{"formula": "Li2Pb2S3", "sg": "C2/m", "case": "neutral sulfur vacancy, sulfur-rich environment", "xc": "r2SCAN+rVV10", "formation energy [eV]": 2.96}
{"formula": "La4CoO8", "sg": "Cmmm", "case": "(1 3 1) slab", "xc": "r2SCAN", "surface energy σ [J/m2]": 0.83}